At the r2SCAN level, monoclinic La-Co-Ni compound La$_{3}$Co$_{2}$Ni$_{4}$ (C2/m) shows a minimum cobalt–nickel bond distance d$_{min}$ of 2.27 angstrom, a Ni–Ni nearest-neighbor distance of 2.35 angstrom, a minimum lanthanum–cobalt bond distance d$_{min}$ of 3.05 angstrom and a minimum lanthanum–nickel bond distance d$_{min}$ of 3.08 angstrom.